Simulation summary

| Compound | Case | Functional | Remark | Result |
|---|---|---|---|---|
| α-cristobalite SiO₂(101) with 4.9 single Si-OH groups per nm² | reaction O-H* + Mn(MeCp)(CO)3 → O-Mn(CO)3* + MeCpH (first ligand exchange), A = 1.63 nm² per surface cell | rev-vdW-DF2//r2SCAN+rVV10 | r2SCAN+rVV10 missed its lab check on barriers; a higher saddle may lie on the way | transition-state energy relative to the adsorbed state 2.15 eV; TS energy vs. separated reactants 1.45 eV; reverse barrier height with respect to the products in their adsorbed state 0.46 eV; overall kinetic barrier for reaction and desorption (largest cumulative climb between any state and a later one) 2.48 eV |
| otherwise clean Si(001)-2×1 | reaction F* + H* → HF(g) (recombinative desorption) at neighbouring atoms of two dimers in one row (Si-F and Ge-H), 2.36 nm² cell | rev-vdW-DF2//r2SCAN+rVV10 | r2SCAN+rVV10 missed its lab check on barriers; the reference surface relaxed to a lower form | activation energy 2.07 eV; back-reaction barrier from the surface-bound products 0.13 eV; overall kinetic barrier (largest E_later − E_earlier over all pairs of states, counting desorption) 2.07 eV |
| amorphous Ta₂O₅ with a surface OH concentration of 4.7 per nm² | reaction O-H* + O-Zr(C5H5)(NMe2)2* → (O)2Zr(C5H5)(NMe2)* + HNMe2 (later ligand exchange; following O-H* + ZrCp(NMe2)3 → O-Zr(C5H5)(NMe2)2* + HNMe2; the grafted Zr is bonded to one O of the surface; one surface proton has also moved), A = 1.27 nm² per surface cell | RPBE//r2SCAN+rVV10 | r2SCAN+rVV10 missed its lab check on barriers; a higher saddle may lie on the way; one patch of a glass that a learned potential made; the forward barrier counts from a state in which a bond has already changed; the saddle covers only a later part of the step; the saddle may be that of another motion; the starting surface has a lower form | activation barrier relative to the start of the reaction pathway 0.25 eV; overall kinetic barrier for reaction and desorption (largest cumulative climb between any state and a later one) 0.25 eV |
| OH/H-terminated Si(100)-(2×1) (one of each per dimer, all OH on the same side of the dimer row) | reaction O-H* + O-InMe2* → (O)2InMe* + CH4 (later ligand exchange; following O-H* + InMe3 → O-InMe2* + CH4; the grafted In is bonded to one O and one OH of the surface), in-plane supercell area of 1.18 nm² | HSE06-D3(BJ)//r2SCAN+rVV10 with a ωB97M-V cluster correction | r2SCAN+rVV10 missed its lab check on barriers | activation energy 1.28 eV; back-reaction barrier from the surface-bound products 1.42 eV |
| hydroxylated monoclinic HfO₂(1̄11) with 2.3 terminal and 2.3 bridging OH/nm² | reaction O-Si(OEt)3* + H2O → O-Si(OH)(OEt)2* + EtOH (co-reactant's ligand exchange; following O-H* + Si(OEt)4 → O-Si(OEt)3* + EtOH; the grafted Si is bonded to two O of the surface), A = 1.31 nm² per surface cell | r2SCAN+rVV10 | this method missed its lab check on barriers; a higher saddle may lie on the way; the barrier may be largely the molecule's release from another site | transition-state energy relative to the adsorbed state 1.79 eV; TS energy vs. separated reactants 0.40 eV |
| Ge(110), with one H on each top Ge atom | etch step (*Ge)(*GeH)2GeF + HF(g) + NH3(g) → (*GeH)2GeF2 + *GeH + NH3(g) (HF breaking the Ge-Ge back bond, with NH3 as the proton's relay), 1.36 nm² cell | r2SCAN+rVV10 | this method missed its lab check on barriers; a higher saddle may lie on the way; a lower path may exist; the saddle covers only a later part of the step | intrinsic activation barrier (referenced to the adsorbed reactants) 1.61 eV; ETS (relative to separated reactants) 0.54 eV |
| β-Si3N4(0001) with 6.0 F and 6.0 NH per nm² | ligand transfer F* + In(CH3)3 → CH3* + InF(CH3)2, which hands CH3 to a top Si atom (originally bonded to 3 N and 1 F), 1.50 nm² cell | ωB97M-V//r2SCAN+rVV10 with a CCSD(T) cluster correction | r2SCAN+rVV10 missed its lab check on barriers; a higher saddle may lie on the way | ΔE‡ relative to the adsorbed state 1.88 eV; ETS relative to the separated reactants 1.29 eV; energy barrier of the back reaction from the adsorbed products 1.59 eV; overall barrier height with desorption, max(Ej − Ei) for state j after state i 1.88 eV |
| hydroxylated α-Al₂O₃(0001) slab carrying 15.3 bridging OH groups per square nanometre | reaction O-H* + Cu(hfac)(vtms) → O-Cu(vtms)* + Hhfac (first ligand exchange; vtms = vinyltrimethylsilane), in-plane supercell area of 1.37 nm² | r2SCAN+rVV10 | this method missed its lab check on barriers; a higher saddle may lie on the way; no saddle was found | transition-state energy above the adsorbed reactants 2.25 eV; overall kinetic barrier (largest E_later − E_earlier over all pairs of states, counting desorption) 2.25 eV |
| GaN(10-10), with one NH2 on each top Ga and one H on each top N | reaction N-H* + TiCl4 → N-TiCl3* + HCl (first ligand exchange), 0.99 nm² cell | HSE06-D3(BJ)//r2SCAN+rVV10 | r2SCAN+rVV10 missed its lab check on barriers; a higher saddle may lie on the way | Ea as the largest rise from a minimum to a saddle point 0.94 eV; energy of the transition state with respect to the infinitely separated reactants -1.20 eV; reverse barrier from an intermediate 0.75 eV; overall kinetic barrier (largest E_later − E_earlier over all pairs of states, counting desorption) 1.14 eV |
| clean (110) surface of GaAs | reaction H2 → H* + H* (dissociative adsorption), A = 1.35 nm² per surface cell | r2SCAN+rVV10 | this method missed its lab check on barriers | transition-state energy relative to the adsorbed state 1.28 eV; TS energy vs. separated reactants 1.20 eV; reverse barrier height Eb,rev 0.83 eV; energetic span of the reaction path (largest rise from any state to a later one) 1.28 eV |
| otherwise clean Ge(001)-(2×1) surface | reaction CH3* + H* → CH4(g) (recombinative desorption) at facing atoms of two dimer rows (Ge-CH3 and Sn-H), A = 2.56 nm² per surface cell | HSE06-D3(BJ)//r2SCAN+rVV10 | r2SCAN+rVV10 missed its lab check on barriers | activation barrier 1.91 eV; reverse barrier height with respect to the products in their adsorbed state 1.92 eV |
| OH-terminated anatase TiO₂(001) with 4.7 terminal OH groups per nm² | reaction O-H* + O-Ti(OtBu)3* → (O)2Ti(OtBu)2* + tBuOH (later ligand exchange; following O-H* + Ti(OtBu)4 → O-Ti(OtBu)3* + tBuOH; the grafted Ti is bonded to one O and one OH of the surface), A = 1.28 nm² per surface cell | r2SCAN+rVV10 | this method missed its lab check on barriers | activation barrier 0.19 eV; reverse barrier height with respect to the products in their adsorbed state 0.03 eV |